DFT results

formula	space group	theory	remark	electron effective mass [electron masses]
HgPb₄S₂Se₃	No. 160	DFT-PBEsol	-	0.14
CsAgO2	C2/c	DFT-PBEsol	doubtful	2.18
Bi₄S₃OCl₄	No. 156	DFT-HSE06	doubtful	0.92
Al₅N₂As₃	No. 119	DFT-HSE06	-	0.34
RbNaS	P-6m2	DFT-r2SCAN	-	0.32
HgNa₂Te₂	No. 139	DFT-r2SCAN	-	0.28
Ca₄Li₂Na₂SbAsP₂	No. 6	DFT-r2SCAN	-	0.48
BeAuVO4	I-4	LDA+U	-	1.14
Na2ZrCl6	R-3	DFT (LDA)	doubtful	2.78
YHTe₂	No. 11	rVV10	-	0.58
FrCs3Cl4	Cmmm	DFT-PBEsol	-	0.39
Ge₅Si₇	No. 156	DFT (LDA)	-	0.26
BaRa2PbF8	P4/mmm	DFT-PBEsol	-	1.04
Y₃O₄Br	No. 123	DFT-r2SCAN	-	0.45
Al₃YSc₂N₆	No. 156	DFT-PBEsol	doubtful: the gap is so narrow that the bands may be inverted	0.34
BeMg2CdTe4	Cm	DFT-PBEsol	-	0.15
CsKScBiTe4	P2/m	DFT-PBEsol	doubtful	0.21
CdCs₂H₄	No. 139	DFT-r2SCAN	-	0.37
NiPtBr6	R-3	DFT-r2SCAN	not the ground state	1.30
GaAlIn₂SSe₃	No. 8	rVV10	-	0.10
CdPb3S2Se2	Pmm2	DFT-HSE06	-	0.26
KClF₂	No. 166	MS1	-	1.28
FrBrCl	No. 12	DFT-r2SCAN	-	1.32
YAuSe2	R-3m	DFT-r2SCAN	-	0.33